At the optB88-vdW//rev-vdW-DF2 level, CHC* on Al/Cu-terminated η2-CuAl(001) (b < c < a) (1.23 nm² cell) (remark: not checked against measurements; the surface itself rearranges; at best metastable in rev-vdW-DF2; may be far too high, as forms that rebuild the surface were set aside) shows a mean formation energy per adsorbate (12.2 per nm², against CH4(g) and H2(g)) of 3.96 eV.

At the r2SCAN+rVV10//rev-vdW-DF2 level, adsorbed CH3O on the (100) surface of iridium (1.19 nm² cell) (remark: at best metastable in rev-vdW-DF2; a forced packing, past saturation) shows a mean formation energy per adsorbate (11.8 per nm², against CH4(g), H2O(g) and H2(g)) of 1.62 eV.

According to optB88-vdW//rev-vdW-DF2, Cp-covered Rh(100) (1.82 nm² cell) (remark: not checked against measurements; at best metastable in rev-vdW-DF2; a forced packing, past saturation) has a mean formation energy per adsorbate (4.4 per nm², against CH4(g) and H2(g)) of 4.65 eV.

At the optB88-vdW//rev-vdW-DF2 level, an adlayer of NiCp on Al-terminated Ni2Al3(10-11) (1.21 nm² cell) (remark: not checked against measurements) shows a mean formation energy per adsorbate (0.8 per nm², against Ni(s), CH4(g) and H2(g)) of 3.50 eV, a mean formation energy per adsorbate (1.7 per nm², against Ni(s), CH4(g) and H2(g)) of 3.48 eV, a mean formation energy per adsorbate (2.5 per nm², against Ni(s), CH4(g) and H2(g)) of 3.58 eV, a mean formation energy per adsorbate (3.3 per nm², against Ni(s), CH4(g) and H2(g)) of 3.85 eV and a mean formation energy per adsorbate (4.1 per nm², against Ni(s), CH4(g) and H2(g)) of 4.41 eV.

At the optB88-vdW//rev-vdW-DF2 level, an adlayer of OH on Al-terminated D023-ZrAl3(110) (1.47 nm² cell) (remark: not checked against measurements; the surface itself rearranges; at best metastable in rev-vdW-DF2; may be far too high, as forms that rebuild the surface were set aside) shows a mean formation energy per adsorbate (19.0 per nm², against H2O(g) and H2(g)) of -1.38 eV.

According to RPBE//rev-vdW-DF2, an adsorbate layer of CH on NiAl(100) with Al termination (1.0 nm² cell) (remark: not checked against measurements) has a mean formation energy per adsorbate (1.0 per nm², against CH4(g) and H2(g)) of 0.89 eV, a mean formation energy per adsorbate (4.0 per nm², against CH4(g) and H2(g)) of 1.22 eV, a mean formation energy per adsorbate (8.0 per nm², against CH4(g) and H2(g)) of 1.53 eV, a mean formation energy per adsorbate (9.0 per nm², against CH4(g) and H2(g)) of 1.59 eV, a mean formation energy per adsorbate (10.0 per nm², against CH4(g) and H2(g)) of 1.84 eV and a mean formation energy per adsorbate (12.1 per nm², against CH4(g) and H2(g)) of 2.20 eV.

At the optB88-vdW//rev-vdW-DF2 level, N adatom layer on Ti5Si3(0001) terminated by both Si and Ti atoms (1.44 nm² cell) (remark: not checked against measurements; the surface itself rearranges; the program warned about an electronic state) shows a mean formation energy per adsorbate (6.3 per nm², against N2(g)) of -2.49 eV, a mean formation energy per adsorbate (9.0 per nm², against N2(g)) of -2.09 eV and a mean formation energy per adsorbate (12.5 per nm², against N2(g)) of -1.87 eV.

According to optB88-vdW//rev-vdW-DF2, an adlayer of iPr-amd on Al/Cu-terminated θ-CuAl2(101) (1.88 nm² cell, iPr-amd: N,N'-diisopropylacetamidinate) (remark: not checked against measurements) has a mean formation energy per adsorbate (0.5 per nm², against CH4(g), NH3(g) and H2(g)) of 4.89 eV, a mean formation energy per adsorbate (1.1 per nm², against CH4(g), NH3(g) and H2(g)) of 4.88 eV and a mean formation energy per adsorbate (1.6 per nm², against CH4(g), NH3(g) and H2(g)) of 5.00 eV.

At the optB88-vdW//rev-vdW-DF2 level, N(CH3)2 adsorbed on Al/Ru-terminated RuAl(110) (1.01 nm² cell) (remark: not checked against measurements; at best metastable in rev-vdW-DF2; a forced packing, past saturation) shows a mean formation energy per adsorbate (7.9 per nm², against CH4(g), NH3(g) and H2(g)) of 3.55 eV.

At the r2SCAN+rVV10//rev-vdW-DF2 level, an adlayer of HfCp on Hf/N-terminated HfN(100) (1.54 nm² cell) (remark: not checked against measurements; lies above a mixture of thinner and denser layers in rev-vdW-DF2; may be too high, as it was run without spin) shows a mean formation energy per adsorbate (1.3 per nm², against Hf(s), CH4(g) and H2(g)) of 5.10 eV, a mean formation energy per adsorbate (1.9 per nm², against Hf(s), CH4(g) and H2(g)) of 4.80 eV and a mean formation energy per adsorbate (3.2 per nm², against Hf(s), CH4(g) and H2(g)) of 4.63 eV.